Calculated properties

[HSE06+SOC] Sc2SeS2 (No. 71), hole-type charge carriers: Seebeck coefficient (1e+18 cm⁻³ doping, 600 K) = 579 μV/K, Seebeck coefficient (1e+19 cm⁻³ doping, 600 K) = 386 μV/K, Seebeck coefficient (1e+20 cm⁻³ doping, 600 K) = 223 μV/K, Seebeck coefficient (1e+21 cm⁻³ doping, 600 K) = 101 μV/K
[HSE06+SOC] LaInO3 (No. 194), hole-type charge carriers: Seebeck coefficient (1e+18 cm⁻³ doping, 600 K) = 867 μV/K, Seebeck coefficient (1e+19 cm⁻³ doping, 600 K) = 668 μV/K, Seebeck coefficient (1e+20 cm⁻³ doping, 600 K) = 470 μV/K, Seebeck coefficient (1e+21 cm⁻³ doping, 600 K) = 270 μV/K
[HSE06+SOC] 2H-GeSi, electrons as charge carriers: Seebeck coefficient (1e+18 cm⁻³ doping, 600 K) = -686 μV/K, Seebeck coefficient (1e+19 cm⁻³ doping, 600 K) = -488 μV/K, Seebeck coefficient (1e+20 cm⁻³ doping, 600 K) = -293 μV/K, Seebeck coefficient (1e+21 cm⁻³ doping, 600 K) = -114 μV/K
[HSE06+SOC] CsC4O3N2H4I (No. 2), hole-type charge carriers: Seebeck coefficient (1e+18 cm⁻³ doping, 600 K) = 727 μV/K, Seebeck coefficient (1e+19 cm⁻³ doping, 600 K) = 529 μV/K, Seebeck coefficient (1e+20 cm⁻³ doping, 600 K) = 330 μV/K, Seebeck coefficient (1e+21 cm⁻³ doping, 600 K) = 127 μV/K